Computed values

aluminium nitride, pair made of an Al vacancy and a Si-for-Al substitution (V_Al–Si_Al), charge +1, spin 3/2, about C1 symmetry, nucleus: Al with 4 N at 1.86 to 1.92 Å, 4.6 Å from the atom with the most spin | PBEsol on HSE06 geometries (remark: the ground state is unsure; the isotropic part lacks core polarization) | ²⁷Al isotropic hyperfine coupling constant: -7.77 MHz | axial part b of the aluminum-27 hyperfine interaction (A∥ = A_iso + 2b): 0.31 MHz